v2-sregTM run on Sc2CS (#166), neutral V_S, 28-atom cell finished: N(E) within ~0.4 eV of E_F = 0.209 states/eV per atom
r2SCAN+rVV10 run on Ga6CoBa (#123), Zn_Ga (next to 5 Ga), 4.17% Zn finished: N(E) within ~0.4 eV of E_F = 0.498 states/eV per atom
HSE06 run on CaNi4Ga8 (C2/m), Al substituting for Ni, 1 in 8 finished: N(E) within ~0.4 eV of E_F = 0.249 states/eV per atom
BEEF-vdW run on V2HfSr3O9 (#164), Cr_V, 1 in 4 finished: N(E) within ~0.4 eV of E_F = 0.255 states/eV per atom, electron spin polarization in an energy window around E_F = 37.37 %, total spin magnetic moment of the cell = 4.824 Bohr magnetons, maximum atom-resolved spin moment = 2.504 Bohr magnetons